Computed values

formula & symmetry & system & method & remark & result & experiment \\
\hline
Ru-Sn compound RuSn8 & P-62m & - & rev-vdW-DF2 & - & formation enthalpy 0.0 eV/atom & - \\
Ba-Ca-Zn compound Ba4CaZn & P4/mmm & - & LDA & doubtful: it includes the strain energy of another functional's geometry & formation enthalpy 0.0 eV/atom & - \\
Hf-Ir-Co-Al compound HfIrCoAl & F-43m & - & PET-OMat-S (machine-learned potential) & - & B_0 188 GPa & - \\
Sr-Pd-In compound SrPdIn4 & Cmcm & - & r²SCAN & - & lattice parameter a 4.601 Å; length of lattice vector b 17.17 Å; unit-cell edge length c 7.502 Å; D_calc 7.322 g/cc; average distance from each atom to its closest neighbor 2.888 Å; mean nearest-neighbour (NN) separation for indium 2.836 Å & - \\
yttrium iodide YI3 & - & neutral missing Y atom (V_Y) in a sheet, 32-atom simulation cell & r²SCAN & - & maximum local spin moment 0.148 μB & - \\
Ta-Co-Ni compound TaCoNi2 & - & (100) film, approximately 7 Å thick, with Fe on the outermost Co sites & GGA-PBEsol & - & magnetic moment per atom 0.3 μB/atom & - \\
KHO & P21/c & neutral He interstitial defect (He_i), vs. pure elements, 24 atoms/cell & HSE & - & ΔE_f 0.5 eV & - \\
Pd9Te16N2 & P1 & middle impurity pair & MACE-MPA-0 (machine-learned potential) & - & E_int of the pair (< 0 for attraction) -0.441 eV & - \\
Mg6ZrS8 & I4/mmm & Sb substituting for S (6-fold site), 1 in 16 & mBJ & doubtful & M_tot per cell 0.333 μB; maximum local spin moment 0.102 μB & - \\
Mg2Ga & P-62c & Sn substituting for Mg (13-fold site), 8.33% Sn & WC & - & average DOS within approximately ±0.4 eV of the Fermi level 0.348 states/eV per atom & - \\
AsSe2 & C2/m & - & vdW-DF2 & - & harmonic average of the effective mass of holes over crystal directions 0.391 m_e & - \\
CaPdAuAg & I-4m2 & - & PET-OMat-S (machine-learned potential) & - & V/N 19 A^3/atom & - \\
tin zinc telluride SnZnTe2 & P63mc & sheet, 2-layer slab & HSE06+D3(BJ) & - & calculated lowest direct bandgap 1.082 eV & - \\
strontium tin oxide SrSnO3 & Imma & Ge at the Sn position (Ge_Sn), 1-in-6 replacement & HSE & - & calculated widest band gap in the vicinity of the Fermi level 3.336 eV; calculated HOMO-LUMO energy gap ΔE_HL 3.336 eV & undoped SrSnO3 (Pnma): band gap 4.0 eV (approximate value) \\
RuSi4P4 & P1 & Al substituting for Si (site 2 of 4), 1 in 16 & r²SCAN & - & lattice parameter a 4.942 Å; length of lattice vector b 5.686 Å; unit-cell edge length c 6.196 Å; mean distance between the dopant and its 4 nearest neighbours 2.393 Å; lattice volume change on a per-atom basis 0.583 % & - \\
platinum niobium telluride PtNb2Te6 & C2/m & - & rVV10 & - & V/N 28 A^3/atom & - \\
monoclinic wolframite ScNbO4(110) surface & - & 7.3 Å thick film & HSE & - & IP 7.7 eV & - \\
ordered PbS0.25Se0.75 & Pmm2 & neutral Se self-interstitial (Se_i), vs. pure elements, 32 atoms/cell & r2SCAN+rVV10 & - & ΔE_f 1.8 eV & - \\
zirconium palladium oxide ZrPd2O6 & P-31m & (11-20)-oriented surface, 5.1 Å thick film & HSE & - & surface energy γ 1.5 J m-2 & - \\
barium manganese tungsten oxide Ba3Mn2WO9 & P-3m1 & neutral missing Mn atom (V_Mn), 30-atom simulation cell & GGA-PBEsol & - & M_tot per cell 9 μB; maximum local spin moment 2.636 μB & - \\
InGaPSb & P3m1 & (11-20) surface, 8.4 Å film & LDA & - & surface energy γ 0.3 J m-2 & - \\
TiSi2C3 & Imm2 & - & HSE & - & formation enthalpy -0.2 eV/atom & - \\
zirconium copper silicide ZrCu2Si2 & I4/mmm & - & r²SCAN & - & formation enthalpy -0.5 eV/atom & - \\
Sc-Al compound ScAl2 & P63/mmc & Y at the Sc position (Y_Sc), 1-in-12 replacement & r2SCAN+SOC & - & substitution energy E_sub 0.0 eV & - \\
ordered ZnS0.375Se0.5Te0.125 & Pm & neutral Se self-interstitial (Se_i), vs. pure elements, 32 atoms/cell & GGA-PBEsol & - & ΔE_f 2.3 eV & - \\
scandium rhodium selenide Sc7Rh2Se2 & Imm2 & (010)-oriented surface, 7.0 Å thick film & GGA-PBEsol & - & surface energy γ 1.9 J m-2 & - \\
RbMnO6I & P312 & neutral missing O atom (V_O), 27-atom simulation cell & GGA-PBEsol & - & calculated widest band gap in the vicinity of the Fermi level 0.698 eV; calculated HOMO-LUMO energy gap ΔE_HL 0.698 eV & - \\
Cs2Ni3S4 & Fmmm & (110) surface, 7.6 Å film & GGA-PBEsol & - & maximum local spin moment 0.464 μB & - \\
Co3Zn2Ge2 & R-3m & - & MACE-MPA-0 (machine-learned potential) & - & B_0 161 GPa & - \\
BeZnS2 & I-42d & - & GGA-PBEsol & - & B_0 88 GPa & - \\
titanium gallium carbide Ti6Ga2C & P-62m & neutral C on the Ga site (C_Ga), 27-atom simulation cell & HSE & - & average DOS within approximately ±0.4 eV of the Fermi level 0.515 states/eV per atom & - \\
Lu-Y-Fe compound LuY2Fe9 & R-3m & - & PBEsol+DMFT & - & calculated band-gap energy 0.0 eV & - \\